monoclinic HfZr7Fe2Ni2As4 (Cm, monoclinic) by BEEF-vdW (remark: doubtful: it includes the strain energy of another functional's geometry) → mixing enthalpy with respect to Pm Zr4FeNiAs2 and Pm Hf4FeNiAs2 -3.819 meV per atom
monoclinic Hf7ZrFe2Ni2As4 (Cm, monoclinic) by BEEF-vdW (remark: doubtful: it includes the strain energy of another functional's geometry) → mixing enthalpy with respect to Pm Zr4FeNiAs2 and Pm Hf4FeNiAs2 4.268 meV per atom